formula	system	method	remark	shortest adsorbate–surface C–Ti distance [angstrom]	shortest adsorbate–surface H–Ti distance [angstrom]	maximum change in C–C bond length upon adsorption [angstrom]	largest change in C-H bond length on adsorption [angstrom]
C2H4 on unpassivated, bare Ti(0001)	coverage 0.84 × 10¹⁴ cm⁻², molecular state	r2SCAN+rVV10	the slab's magnetism is unchecked; the slab's magnetism is probably much exaggerated; at best metastable, as a reacted form is lower in r2SCAN+rVV10	2.22	2.16	0.225	0.028